DFT results

| Compound | Case | Theory | Remark | Result |
|---|---|---|---|---|
| volume diffusion of magnesium in copper | - | RPBE | the same calculation in r2SCAN missed its lab check | ΔE_sub of Mg relative to the most stable Mg state there 0.00 eV; relative energy of the substitutional Mg–vacancy pair on Cu sites, referenced to the most stable Mg state there 0.89 eV |
| Mg diffusion along the coincidence interface of Mo(001) with TiN(001) | matched at 8:9 surface cells, rotated by 45°, TiN strained by -0.7% and -0.7% | PBEsol | the same calculation in r2SCAN missed its lab check; an idealized interface | ΔE_sub of Mg relative to the most stable Mg state there 0.00 eV; relative energy of the substitutional Mg–vacancy pair on Mo sites, referenced to the most stable Mg state there 0.57 eV; relative energy of the Mg interstitial or interstitialcy, referenced to the most stable Mg state there 1.74 eV |